Compound; Symmetry; Case; Functional; Remark; Surface energy [J/m²]
CaIn2Ir4Sn4; I-42m; (001) surface, 4.8 Å film; r2SCAN meta-GGA; -; 1.44
InGa3PAs3; R3m; (11-20) surface, 4.0 Å film; r2SCAN meta-GGA; -; 0.52
TiNbGe2Si2; C2; (100) surface, 6.4 Å film; r2SCAN meta-GGA; -; 1.80
(100) Ga2NTa4 surface; Pbam, orthorhombic; thickness t = 7.2 Å; DFT (PBEsol); -; 2.63
(11-20) AuIn2Ni surface; P-3m1, trigonal; thickness t = 8.3 Å; DFT (PBEsol); -; 1.01
(100) NbSi4Ti surface; C2/m, monoclinic; thickness t = 20.4 Å; DFT (PBEsol); -; 1.76
(0001) MnNi3 surface; P6_3/mmc, hexagonal; thickness t = 8.1 Å; HSE06 hybrid DFT; doubtful: it includes the strain energy of another functional's geometry; 1.54
(10-10) CrNi5 surface; P-62m, hexagonal; thickness t = 11.0 Å; HISS; doubtful: it includes the strain energy of another functional's geometry; 0.85
(100) AcHO2 surface; P2_1, monoclinic; thickness t = 12.7 Å; HISS; doubtful: it includes the strain energy of another functional's geometry; 0.52
(010) AuBaScSe3 surface; P2_1/m, monoclinic; thickness t = 8.1 Å; DFT (PBEsol); -; 0.53
Sc4Pd2NiZn; R-3m; (11-20) surface, 11.5 Å film; HSE03; doubtful: it includes the strain energy of another functional's geometry; 1.25
(111) NNi6Zn2 surface; Fm-3m, cubic; thickness t = 16.6 Å; r2SCAN meta-GGA; -; 1.88